With HSE, we obtain for an N dangling bond (backed by two Si) with S in place of the N near the interface of nitrided SiO2 on Si0.75Ge0.25(110) strained to Si (0.2 Å deep in Si0.75Ge0.25, measured from interface 2) (remark: one site in one model; shallow levels aren't counted) a stable charge across the gap of Si0.75Ge0.25 of 0.00 e. Calculations on In on Si's site near the interface of pseudomorphic Si0.75Ge0.25 on Si(001) (3.4 Å from interface 1 on the Si side) with HSE (remark: one site in one model; shallow levels aren't counted) yield a stable charge across the gap of Si0.75Ge0.25 of -1 e.